Calculated properties

According to r²SCAN, Ti₂Mn₃Co (R3̄m) has a lateral contraction ratio ν of 0.02 and a universal anisotropy index A^U of 0.13.

At the r²SCAN+U level, Mo₂O₄(PO₄) (P2₁2₁2₁) shows a lateral contraction ratio ν of 0.10.